{"formula": "cubic perovskite lithium barium hydride", "xc": "r2SCAN", "total magnetic moment per atom [Bohr magnetons per atom]": 0.00}
{"formula": "orthorhombic GaNb2O8V", "sg": "P21212", "xc": "r2SCAN", "atomic volume [Å3/atom]": 10.7}
{"formula": "half-Heusler ScNiSb", "sg": "F-43m", "xc": "r2SCAN", "atomic volume [Å3/atom]": 18.7}
{"formula": "K2BeS2", "sg": "Ibam", "xc": "r²SCAN+rVV10", "total magnetic moment per atom [Bohr magnetons per atom]": 0.00}
{"formula": "tetragonal PSTh", "sg": "P4/nmm", "xc": "r2SCAN", "formation enthalpy [eV/atom]": -1.76}
{"formula": "rhombohedral CrF6Mg", "sg": "R-3", "xc": "r²SCAN+U", "decomposition energy per F2 released [eV per molecule]": 2.37, "relative mass loss Δm/m0 for the first F2 release step [%]": 10}
{"formula": "triclinic O5PSnV", "sg": "P-1", "xc": "r²SCAN+U", "ρ_calc [g/cm3]": 4.60, "energy relative to the most stable decomposition products [meV/atom]": -4}
{"formula": "orthorhombic FeMnO5Y", "sg": "Pbam", "xc": "r²SCAN+U", "total magnetic moment per atom [Bohr magnetons per atom]": 0.25}
{"formula": "Re2Be", "sg": "I4/mcm", "xc": "revTPSS", "computed band gap [eV]": 0.00}
{"formula": "monoclinic SSiTe", "sg": "C2/m", "xc": "HSE06", "computed smallest valence-to-conduction band separation at the same k-point [eV]": 2.32}
{"formula": "(310)-oriented cubic CaN4Th3 surface", "sg": "Pm-3m", "xc": "r2SCAN", "γ_surf [J m⁻²]": 1.37}
{"formula": "MgSnP2", "sg": "I-42d", "xc": "HSE06", "computed band gap [eV]": 2.10}